Computed values

DFT (r2SCAN) predicts that the (001) surface of Ba2CuZn (space group Amm2) (remark: on the second side of (001), N next to Ba, H to Ba and Cu) has a NH₃ dissociation barrier starting from the gas-phase molecule at the r2SCAN level of 0.29 eV, an E_a(NH₃* dissociation, r2SCAN) of 0.80 eV and an energy of the NH₃ dissociation transition state with the r2SCAN functional of 0.29 eV.